Relaxed structures from a DFT study of EtOH adsorbed on bare Ag(111)

They can include metastable forms and reference structures, such as a clean host or a free molecule. Learned potentials proposed many of the starting structures, and made any amorphous part.

A slab (Ag64C2H6O), relaxed in r2SCAN+rVV10 with the first 32 atoms held:
73
Lattice="11.5303 0 0 -5.7651 9.9855 0 0 0 28" pbc="T T F"
Ag 0 1.664 5
Ag 2.883 1.664 5
Ag 5.765 1.664 5
Ag 8.648 1.664 5
Ag -1.441 4.161 5
Ag 1.441 4.161 5
Ag 4.324 4.161 5
Ag 7.206 4.161 5
Ag -2.883 6.657 5
Ag 0 6.657 5
Ag 2.883 6.657 5
Ag 5.765 6.657 5
Ag -4.324 9.153 5
Ag -1.441 9.153 5
Ag 1.441 9.153 5
Ag 4.324 9.153 5
Ag 1.441 0.832 7.354
Ag 4.324 0.832 7.354
Ag 7.206 0.832 7.354
Ag 10.089 0.832 7.354
Ag 0 3.329 7.354
Ag 2.883 3.329 7.354
Ag 5.765 3.329 7.354
Ag 8.648 3.329 7.354
Ag -1.441 5.825 7.354
Ag 1.441 5.825 7.354
Ag 4.324 5.825 7.354
Ag 7.206 5.825 7.354
Ag -2.883 8.321 7.354
Ag 0 8.321 7.354
Ag 2.883 8.321 7.354
Ag 5.765 8.321 7.354
Ag 2.861 0.013 9.689
Ag 5.743 0.012 9.692
Ag 8.622 0.014 9.684
Ag 11.508 0.014 9.689
Ag 1.418 2.51 9.692
Ag 4.301 2.506 9.686
Ag 7.183 2.507 9.684
Ag 10.066 2.509 9.69
Ag -0.022 5.007 9.69
Ag 2.858 5.006 9.685
Ag 5.741 5.015 9.704
Ag 8.627 5.006 9.686
Ag -1.462 7.504 9.686
Ag 1.416 7.506 9.683
Ag 4.307 7.5 9.699
Ag 7.176 7.5 9.706
Ag -0.026 1.682 12.036
Ag 2.858 1.678 12.036
Ag 5.741 1.677 12.034
Ag 8.622 1.678 12.036
Ag -1.461 4.173 12.032
Ag 1.415 4.176 12.038
Ag 4.288 4.163 12.017
Ag 7.19 4.162 12.012
Ag -2.892 6.672 12.022
Ag -0.024 6.673 12.037
Ag 2.841 6.672 12.014
Ag -4.345 9.18 12.028
Ag -1.464 9.168 12.034
Ag 1.418 9.167 12.037
Ag 4.291 9.182 12.019
Ag 5.75 6.674 12.066
H 7.227 4.915 14.52
H 4.458 7.128 14.498
O 5.354 6.769 14.555
H 4.735 4.782 14.681
C 5.305 5.519 15.267
C 6.72 5.053 15.482
H 6.73 4.097 16.007
H 7.287 5.784 16.06
H 4.79 5.668 16.222

A slab (Ag64C2H6O), relaxed in r2SCAN+rVV10 with the first 32 atoms held:
73
Lattice="11.5303 0 0 -5.7651 9.9855 0 0 0 28" pbc="T T F"
Ag 0 1.664 5
Ag 2.883 1.664 5
Ag 5.765 1.664 5
Ag 8.648 1.664 5
Ag -1.441 4.161 5
Ag 1.441 4.161 5
Ag 4.324 4.161 5
Ag 7.206 4.161 5
Ag -2.883 6.657 5
Ag 0 6.657 5
Ag 2.883 6.657 5
Ag 5.765 6.657 5
Ag -4.324 9.153 5
Ag -1.441 9.153 5
Ag 1.441 9.153 5
Ag 4.324 9.153 5
Ag 1.441 0.832 7.354
Ag 4.324 0.832 7.354
Ag 7.206 0.832 7.354
Ag 10.089 0.832 7.354
Ag 0 3.329 7.354
Ag 2.883 3.329 7.354
Ag 5.765 3.329 7.354
Ag 8.648 3.329 7.354
Ag -1.441 5.825 7.354
Ag 1.441 5.825 7.354
Ag 4.324 5.825 7.354
Ag 7.206 5.825 7.354
Ag -2.883 8.321 7.354
Ag 0 8.321 7.354
Ag 2.883 8.321 7.354
Ag 5.765 8.321 7.354
Ag 2.856 0.015 9.684
Ag 5.743 0.016 9.686
Ag 8.627 0.015 9.687
Ag 11.507 0.014 9.691
Ag 1.418 2.507 9.684
Ag 4.3 2.51 9.691
Ag 7.183 2.51 9.692
Ag 10.067 2.506 9.686
Ag -0.023 5.013 9.702
Ag 2.86 5.006 9.689
Ag 5.742 5.007 9.691
Ag 8.624 5.005 9.687
Ag -1.458 7.5 9.7
Ag 1.413 7.5 9.704
Ag 4.301 7.503 9.687
Ag 7.181 7.505 9.685
Ag -0.025 1.678 12.037
Ag 2.856 1.679 12.038
Ag 5.739 1.683 12.038
Ag 8.623 1.68 12.037
Ag -1.473 4.163 12.022
Ag 1.423 4.16 12.019
Ag 4.3 4.174 12.035
Ag 7.179 4.175 12.036
Ag -2.922 6.669 12.014
Ag 2.871 6.671 12.025
Ag 5.74 6.673 12.037
Ag -4.35 9.17 12.032
Ag -1.472 9.186 12.016
Ag 1.42 9.183 12.021
Ag 4.3 9.168 12.034
Ag -0.028 6.672 12.056
O 0.143 6.628 14.522
H -2.533 7.149 14.588
H -0.035 5.736 14.844
H -0.468 8.526 14.819
C -0.56 7.573 15.347
C -2.01 7.201 15.549
H -2.106 6.231 16.044
H -2.513 7.948 16.166
H -0.037 7.666 16.305

A slab (Ag64C2H6O), relaxed in r2SCAN+rVV10 with the first 32 atoms held:
73
Lattice="11.5303 0 0 -5.7651 9.9855 0 0 0 28" pbc="T T F"
Ag 0 1.664 5
Ag 2.883 1.664 5
Ag 5.765 1.664 5
Ag 8.648 1.664 5
Ag -1.441 4.161 5
Ag 1.441 4.161 5
Ag 4.324 4.161 5
Ag 7.206 4.161 5
Ag -2.883 6.657 5
Ag 0 6.657 5
Ag 2.883 6.657 5
Ag 5.765 6.657 5
Ag -4.324 9.153 5
Ag -1.441 9.153 5
Ag 1.441 9.153 5
Ag 4.324 9.153 5
Ag 1.441 0.832 7.354
Ag 4.324 0.832 7.354
Ag 7.206 0.832 7.354
Ag 10.089 0.832 7.354
Ag 0 3.329 7.354
Ag 2.883 3.329 7.354
Ag 5.765 3.329 7.354
Ag 8.648 3.329 7.354
Ag -1.441 5.825 7.354
Ag 1.441 5.825 7.354
Ag 4.324 5.825 7.354
Ag 7.206 5.825 7.354
Ag -2.883 8.321 7.354
Ag 0 8.321 7.354
Ag 2.883 8.321 7.354
Ag 5.765 8.321 7.354
Ag 2.866 0.011 9.701
Ag 5.735 0.009 9.704
Ag 8.626 0.014 9.687
Ag 11.505 0.016 9.683
Ag 1.415 2.511 9.684
Ag 4.3 2.511 9.686
Ag 7.187 2.511 9.685
Ag 10.067 2.51 9.69
Ag -0.023 5.005 9.688
Ag 2.859 5.006 9.69
Ag 5.742 5.007 9.693
Ag 8.626 5.004 9.685
Ag -1.464 7.509 9.704
Ag 1.419 7.501 9.689
Ag 4.301 7.503 9.691
Ag 7.183 7.501 9.684
Ag -0.024 1.678 12.034
Ag 2.849 1.695 12.017
Ag 5.746 1.693 12.013
Ag 8.626 1.68 12.031
Ag -1.466 4.174 12.033
Ag 1.415 4.176 12.037
Ag 4.298 4.179 12.037
Ag 7.182 4.175 12.035
Ag -2.918 6.661 12.018
Ag -0.018 6.661 12.027
Ag 2.861 6.67 12.034
Ag 5.739 6.673 12.04
Ag -4.366 9.165 12.014
Ag 1.432 9.166 12.022
Ag 4.299 9.169 12.038
Ag -1.456 9.168 12.067
H 5.771 0.948 14.54
H -2.751 8.705 14.49
O -1.859 9.071 14.556
H 3.276 1.071 14.666
C 3.841 0.338 15.263
C 5.251 0.812 15.496
H 5.249 1.77 16.016
H 5.813 0.086 16.085
H 3.313 0.19 16.211

A slab (Ag64C2H6O), relaxed in r2SCAN+rVV10 with the first 32 atoms held:
73
Lattice="11.5303 0 0 -5.7651 9.9855 0 0 0 28" pbc="T T F"
Ag 0 1.664 5
Ag 2.883 1.664 5
Ag 5.765 1.664 5
Ag 8.648 1.664 5
Ag -1.441 4.161 5
Ag 1.441 4.161 5
Ag 4.324 4.161 5
Ag 7.206 4.161 5
Ag -2.883 6.657 5
Ag 0 6.657 5
Ag 2.883 6.657 5
Ag 5.765 6.657 5
Ag -4.324 9.153 5
Ag -1.441 9.153 5
Ag 1.441 9.153 5
Ag 4.324 9.153 5
Ag 1.441 0.832 7.354
Ag 4.324 0.832 7.354
Ag 7.206 0.832 7.354
Ag 10.089 0.832 7.354
Ag 0 3.329 7.354
Ag 2.883 3.329 7.354
Ag 5.765 3.329 7.354
Ag 8.648 3.329 7.354
Ag -1.441 5.825 7.354
Ag 1.441 5.825 7.354
Ag 4.324 5.825 7.354
Ag 7.206 5.825 7.354
Ag -2.883 8.321 7.354
Ag 0 8.321 7.354
Ag 2.883 8.321 7.354
Ag 5.765 8.321 7.354
Ag 2.86 0.013 9.692
Ag 5.744 0.012 9.688
Ag 8.625 0.011 9.687
Ag 11.507 0.013 9.691
Ag 1.419 2.51 9.691
Ag 4.301 2.509 9.689
Ag 7.183 2.516 9.705
Ag 10.068 2.507 9.687
Ag -0.02 5.007 9.685
Ag 2.858 5.008 9.684
Ag 5.748 5.002 9.7
Ag 8.619 5.002 9.703
Ag -1.46 7.503 9.685
Ag 1.42 7.502 9.691
Ag 4.298 7.503 9.684
Ag 7.183 7.503 9.686
Ag -0.021 1.676 12.036
Ag 2.855 1.678 12.036
Ag 5.732 1.669 12.026
Ag 8.633 1.667 12.025
Ag -1.449 4.172 12.017
Ag 1.417 4.176 12.037
Ag 4.283 4.175 12.02
Ag -2.901 6.687 12.014
Ag -0.022 6.671 12.033
Ag 2.859 6.671 12.037
Ag 5.733 6.684 12.018
Ag -4.35 9.169 12.038
Ag -1.465 9.168 12.036
Ag 1.418 9.166 12.034
Ag 4.299 9.166 12.038
Ag 7.184 4.167 12.058
O 7.035 4.361 14.532
H 6.226 4.881 14.626
H -3.237 6.018 14.67
H -2.546 4.434 15.041
C 8.105 5.065 15.187
C 7.813 5.288 16.651
H 6.932 5.922 16.78
H -2.875 5.79 17.131
H 7.636 4.34 17.159

A slab (Ag64C2H6O), relaxed in rev-vdW-DF2 with the first 32 atoms held:
73
Lattice="11.6167 0 0 -5.8084 10.0604 0 0 0 28.21" pbc="T T F"
Ag 0 1.676 5.037
Ag 2.905 1.676 5.037
Ag 5.808 1.676 5.037
Ag 8.713 1.676 5.037
Ag -1.452 4.192 5.037
Ag 1.452 4.192 5.037
Ag 4.356 4.192 5.037
Ag 7.26 4.192 5.037
Ag -2.905 6.707 5.037
Ag 0 6.707 5.037
Ag 2.905 6.707 5.037
Ag 5.808 6.707 5.037
Ag -4.356 9.222 5.037
Ag -1.452 9.222 5.037
Ag 1.452 9.222 5.037
Ag 4.356 9.222 5.037
Ag 1.452 0.838 7.409
Ag 4.356 0.838 7.409
Ag 7.26 0.838 7.409
Ag 10.165 0.838 7.409
Ag 0 3.354 7.409
Ag 2.905 3.354 7.409
Ag 5.808 3.354 7.409
Ag 8.713 3.354 7.409
Ag -1.452 5.869 7.409
Ag 1.452 5.869 7.409
Ag 4.356 5.869 7.409
Ag 7.26 5.869 7.409
Ag -2.905 8.383 7.409
Ag 0 8.383 7.409
Ag 2.905 8.383 7.409
Ag 5.808 8.383 7.409
Ag 2.883 0.012 9.761
Ag 5.786 0.012 9.764
Ag 8.687 0.013 9.756
Ag 11.595 0.013 9.761
Ag 1.429 2.528 9.764
Ag 4.334 2.524 9.758
Ag 7.238 2.525 9.757
Ag 10.142 2.527 9.762
Ag -0.022 5.044 9.763
Ag 2.88 5.043 9.757
Ag 8.692 5.043 9.758
Ag 5.784 5.051 9.775
Ag -1.473 7.559 9.759
Ag 1.427 7.561 9.756
Ag 4.34 7.555 9.772
Ag 7.231 7.555 9.779
Ag -0.026 1.693 12.127
Ag 2.879 1.689 12.127
Ag 5.785 1.689 12.125
Ag 8.687 1.69 12.127
Ag -1.472 4.204 12.125
Ag 1.426 4.206 12.129
Ag 4.321 4.193 12.107
Ag 7.244 4.194 12.104
Ag -2.915 6.72 12.115
Ag -0.024 6.722 12.128
Ag 2.865 6.721 12.107
Ag -4.378 9.245 12.12
Ag -1.474 9.236 12.126
Ag 1.429 9.235 12.129
Ag 4.324 9.248 12.11
Ag 5.792 6.719 12.161
H 4.538 7.264 14.641
H 7.156 4.829 14.737
O 5.413 6.837 14.715
H 4.648 4.888 14.853
C 5.263 5.596 15.443
C 6.641 5.03 15.692
H 6.57 4.081 16.243
H 7.256 5.733 16.271
H 4.739 5.794 16.394

A slab (Ag64C2H6O), relaxed in vdW-DF2 with the first 32 atoms held:
73
Lattice="12.2405 0 0 -6.1203 10.6006 0 0 0 29.7248" pbc="T T F"
Ag 0 1.767 5.308
Ag 3.061 1.767 5.308
Ag 6.12 1.767 5.308
Ag 9.181 1.767 5.308
Ag -1.53 4.417 5.308
Ag 1.53 4.417 5.308
Ag 4.59 4.417 5.308
Ag 7.65 4.417 5.308
Ag -3.061 7.067 5.308
Ag 0 7.067 5.308
Ag 3.061 7.067 5.308
Ag 6.12 7.067 5.308
Ag -4.59 9.717 5.308
Ag -1.53 9.717 5.308
Ag 1.53 9.717 5.308
Ag 4.59 9.717 5.308
Ag 1.53 0.883 7.807
Ag 4.59 0.883 7.807
Ag 7.65 0.883 7.807
Ag 10.71 0.883 7.807
Ag 0 3.534 7.807
Ag 3.061 3.534 7.807
Ag 6.12 3.534 7.807
Ag 9.181 3.534 7.807
Ag -1.53 6.184 7.807
Ag 1.53 6.184 7.807
Ag 4.59 6.184 7.807
Ag 7.65 6.184 7.807
Ag -3.061 8.834 7.807
Ag 0 8.834 7.807
Ag 3.061 8.834 7.807
Ag 6.12 8.834 7.807
Ag 3.054 0.005 10.289
Ag 6.112 0.004 10.294
Ag 9.169 0.005 10.283
Ag 12.233 0.007 10.289
Ag 4.582 2.65 10.284
Ag 1.521 2.655 10.293
Ag 7.642 2.651 10.283
Ag 10.702 2.654 10.292
Ag -0.008 5.306 10.292
Ag 3.049 5.305 10.285
Ag 6.111 5.313 10.306
Ag 9.176 5.305 10.285
Ag -1.536 7.957 10.286
Ag 1.519 7.959 10.283
Ag 4.588 7.953 10.303
Ag 7.637 7.953 10.309
Ag -0.007 1.773 12.805
Ag 3.055 1.768 12.802
Ag 6.116 1.768 12.804
Ag 9.174 1.77 12.806
Ag -1.531 4.418 12.805
Ag 1.522 4.42 12.806
Ag 4.571 4.404 12.779
Ag 7.656 4.403 12.774
Ag -3.045 7.068 12.788
Ag -0.004 7.071 12.807
Ag 3.037 7.072 12.781
Ag 6.128 7.066 12.82
Ag -4.592 9.732 12.794
Ag -1.532 9.72 12.803
Ag 1.526 9.72 12.808
Ag 4.574 9.736 12.784
O 5.829 7.239 15.524
H 5.019 7.776 15.493
H 7.344 5.029 15.609
H 4.86 5.384 15.757
C 5.554 6.026 16.312
C 6.879 5.316 16.556
H 6.713 4.409 17.142
H 7.571 5.964 17.097
H 5.083 6.317 17.255
